Simulation summary

orthorhombic titanium oxide (TiO2) (Pbca), (410) face
functional: r²SCAN
surface energy: 1.2 J m-2
observed: TiO2 (rutile, P42/mnm): mean surface energy = 2.2 J/m² (anhydrous surface)

rhombohedral thallium niobium selenide (Tl2NbSe2) (R3m), scheme: MBD-FI, parts: layers
functional: HSE06 without dispersion (on r2SCAN+rVV10's structures)
HSE06 exfoliation energy without dispersion correction: -0.7 meV/Å^2

tetragonal copper cadmium oxide (Cu2Cd2O5) (P42/m)
functional: r²SCAN
remark: the magnetic order is undecided
net spin moment: 0.1 μB/atom

orthorhombic manganese tantalum nitride (MnTaN2) (Cmcm), (112) face
functional: r2SCAN+rVV10
work function: 4.3 eV

rhombohedral Ba-Mg-Pt-Cu compound Ba2Mg14Pt8Cu21 (R-3m)
functional: r²SCAN
net spin moment: 0.0 μB/atom

triclinic Ag12 Cd5 Ga1 Gd1 Se12 Sn5 Te12 (P1)
functional: r2SCAN+rVV10
cell volume per atom: 30 Å^3/atom

(010) orthorhombic F1 Ga7 H1 N7 O4 Zn4 surface (Pmn21), atoms: as cut
functional: r2SCAN+rVV10
semilocal ionization energy: 9.18 eV
χ (semilocal DFT): 7.60 eV

rhombohedral As2 Ba3 Cd2 S2 (R-3m)
functional: r2SCAN+rVV10
B0: 50 GPa

orthorhombic strontium bismuth oxide (Sr3Bi2O) (Cmcm)
functional: r2SCAN+rVV10
B0: 39 GPa

monoclinic As1 Ba8 Bi3 Se2 (C2)
functional: HSEsol
cell volume per atom: 38 Å^3/atom

(111) cubic ordered Ta1.5Nb0.5Ni surface (Fd-3m), treated as non-magnetic
functional: r²SCAN
surface energy: 2.5 J m-2

cubic tantalum ruthenium arsenide (TaRuAs) (F-43m), elements: metals
functional: r²SCAN
lowest E_f (antisite pair): 3.28 eV

triclinic cesium zirconium iodide (CsZr2I5) (P-1)
functional: r2SCAN+rVV10
shear modulus G: 8 GPa
Young modulus: 21 GPa

triclinic Ba1 La22 O1 Te47 Th1 (P1)
functional: r²SCAN
density: 6.63 g/cc
ΔE vs. competing phases: 47 meV/atom
cohesive energy Ec: 4.46 eV/atom

tetragonal Fe-Co-Pt compound FeCoPt2 (I4/mmm)
functional: r²SCAN
B0: 221 GPa

trigonal potassium strontium oxide (K2SrO2) (P-3m1)
functional: r2SCAN+rVV10
density: 3.38 g/cc
ΔE vs. competing phases: 99 meV/atom
cohesive energy Ec: 3.74 eV/atom

tetragonal strontium copper oxide (SrCu2O4) (I41/amd)
functional: HSE06
net spin moment: 0.0 μB/atom

monoclinic La1 O6 Sb1 Sr1 Zn1 (P21)
functional: HSE06
calculated minimum direct band gap: 4.35 eV
calculated Eg (with SOC): 4.35 eV

Sr2LaAlO5 (Ima2)
functional: r2SCAN+U ΔSCF
Stokes shift ΔS for Ce³⁺ ions: 0.44 eV

Na3Fe5O9 (C2/c)
functional: r2SCAN+U
calculated band gap: 2.6 eV

TaNi2Ru (P4/mmm), (001) surface, no spin
functional: PBEsol
surface energy: 2.9 J m-2

trigonal nickel scandium oxide (Ni6Sc2O9) (P-31m), (2-1-12) face
functional: r2SCAN+U
surface energy: 1.1 J m-2

tetragonal lead oxide (PbO) (I41/a), (121) face
functional: r²SCAN
surface energy: 0.3 J m-2

V13O16 (I-43m)
functional: r2SCAN, with faces that a learned potential relaxed and DFT didn't
5 nm particle formation energy from slabs optimized with a machine learning potential rather than DFT: -2.354 eV/atom